1. Lu$_2$Sc$_6$SbAs$_7$ in Imm2: r²SCAN mean atomic volume 21.8 Å3/atom
2. Bi5GeS5 in C2/m: PET-OMat-S (machine-learned potential) mean atomic volume 27.5 Å3/atom
3. Cr$_4$Cd$_2$CAs in P$\bar{3}$m1: PET-OMat-S (machine-learned potential) (remark: not the ground state; doubtful: it relaxed to a cell whose proportions differ from the given one's by over 8%) lowest optical-branch frequency at the BZ center (negative for an imaginary mode) 54.08 1/cm
4. CuCo$_2$Sn$_2$ in Pmma, (100) plane strained biaxially by +1.6%, remaining dimensions unchanged: r²SCAN net magnetization 0.37 μB per atom